Calculated properties

Li(CF4)3(PF6) (P-1)
functional: r2SCAN+rVV10
atomic volume: 12.3 Å³ per atom

NiSi2Se5F (P1)
functional: r2SCAN+rVV10
ρ_calc: 4.10 g cm⁻³
decomposition energy (negative if stable): 44 meV/atom
cohesive energy (E_coh): 4.04 eV per atom
DOS at the Fermi level: 0.14 per eV per atom

GaAl3O6 (R-3)
functional: DFT (r2SCAN)
decomposition energy (negative if stable): 13 meV/atom

MgHf3Mo (P3)
functional: DFT (r2SCAN)
formation energy from the elements: -0.03 eV per atom

1T-molybdenum disulphide, (10-13) surface plane
functional: r2SCAN+rVV10
remark: perhaps lowered by a distortion
surface energy per unit area: 0.29 J m-2

AgGeSiTe4 (P4/nmm)
functional: r2SCAN+rVV10
formation energy from the elements: 0.11 eV per atom

SnGe (P21/m), (212) surface plane
functional: DFT (r2SCAN)
WF: 4.52 eV

TmFeRh2 (Fm-3m), double counting: fixed, bands: pbesol, kelvin: 600
functional: PBEsol+DMFT at 600 K with a fixed double counting
remark: 4f levels left out; 4f moments left out
proportion of states on the magnetic ions at the poorer edge of the DMFT band gap, defined as 0 if the gap is absent or set by a broad band: 0.00 %
mean persistent Fe moment (DMFT): 3.00 μB

perovskite InCrO3
functional: DFT (r2SCAN)
ρ_calc: 6.81 g cm⁻³
decomposition energy (negative if stable): 44 meV/atom
cohesive energy (E_coh): 4.98 eV per atom

PrNiSb (F-43m)
functional: hybrid DFT (HSE06)
remark: 4f levels left out
computed minimum direct energy gap: 1.53 eV
computed electronic band gap Eg with SOC included: 0.52 eV

PaSc3Ir4Sb4 (P-43m)
functional: DFT (r2SCAN)
bulk modulus K: 134 GPa

IrV2O5 (Pm)
functional: r2SCAN+U
remark: the magnetic order is undecided
net spin moment: 0.05 μB per atom

Ti2AsF (P4/mmm)
functional: r2SCAN+rVV10
ρ_calc: 5.25 g cm⁻³
decomposition energy (negative if stable): 347 meV/atom
cohesive energy (E_coh): 5.01 eV per atom
DOS at the Fermi level: 0.73 per eV per atom

CsAlCl3 (R-3m)
functional: derived from r2SCAN and from the RPA on formation and cohesion (on r2SCAN's orbitals)
unsigned error in the DFT E_form relative to RPA: 0.03 eV per atom

SrCoO2 (Pca21)
functional: hybrid DFT (HSE06)
computed band gap: 2.87 eV

La3TiO6 (Cmc21)
functional: r2SCAN+U
ρ_calc: 5.76 g cm⁻³
decomposition energy (negative if stable): 75 meV/atom